First-principles data

NaRu2O4 [Pnma], (111) surface by r²SCAN → work function Φ 4.58 eV
MnP-type PtGe [Pnma], (210) surface plane by r²SCAN → work function Φ 5.01 eV
Al, (311) surface plane by r2SCAN+rVV10 → work function Φ 4.30 eV; vs measured: Al (Fm-3m): work function 4.2 eV (average value)
Ni2N [P4/mmm], (211) surface plane, nonmagnetic calculation by r²SCAN → work function Φ 5.00 eV
Ru2VIn [P4/mmm], (102) surface plane by r²SCAN → work function Φ 4.72 eV
GdCd2Sn [P4/mmm], (113) surface by r²SCAN → work function Φ 3.53 eV
ordered Hf0.5Ti0.5Ru [P4/mmm], (101) surface plane by r²SCAN → work function Φ 3.85 eV
Zr5Sb3S [P63/mcm], (11-22) surface plane by r²SCAN → work function Φ 3.78 eV